Computed values

Formula	Symmetry	System	Method	Remark	Result
orthorhombic PdAu14In	Amm2, #38	-	AM05	-	density of states within about 0.4 eV of the Fermi level 0.284 states/eV per atom
cubic Cr6GaGe	Pm-3, #200	Zn_Ga, 1/4 substitution	HSE06 hybrid DFT	doubtful: it includes the strain energy of another functional's geometry	substitution energy 1.03 eV
triclinic Ti2Pd5	P-1, #2	Mn_Ti, 1/8 substitution	DFT (PBEsol)	-	substitution energy 1.37 eV
rhombohedral Bi2AsTe(10-10) surface	R-3m, #166	6.5 Å slab	r2SCAN+SOC	doubtful: it includes the strain energy of another functional's geometry	surface energy 0.34 J/m2
monoclinic PdAu3Sn6(001) surface	P21/c, #14	4.8 Å slab	r2SCAN meta-GGA	-	work function 4.53 eV
hexagonal Rb2NaAs	P63/mmc, #194	Te_As, 1/8 substitution	optB88-vdW	doubtful	net spin moment of the cell 0.120 μB; largest spin moment on one atom 0.001 μB
hexagonal Ru7Ir3	P-6m2, #187	Cu_Ru (site 1 of 4), doped with 4.76% copper	rev-vdW-DF2	-	density of states within about 0.4 eV of the Fermi level 0.896 states/eV per atom
tetragonal SrNi2Ge2(101) surface	I4/mmm, #139	3.8 Å slab	r2SCAN+rVV10	-	surface energy 1.23 J/m2
cubic K2MnCl6	Fm-3m, #225	-	DFT-LDA	-	net magnetic moment 0.33 μB/atom
monoclinic Sc6InAl5	C2/m, #12	Cd_Al (site 3 of 3), 1/10 substitution	HSE06 hybrid DFT	-	density of states within about 0.4 eV of the Fermi level 0.358 states/eV per atom
tetragonal FeNi6Ge	P4/mmm, #123	Co_Fe, 1/4 substitution	PET-OMat-S (machine-learned potential)	-	substitution energy 0.52 eV
monoclinic ordered Mg0.4Zn0.6S0.8Se0.2	Cm, #8	Vac_Zn (q = 0) (next to 3 S and 1 Se), relative to the pure elements, supercell of 30 atoms	optB88-vdW	doubtful: it includes the strain energy of another functional's geometry	formation energy 3.94 eV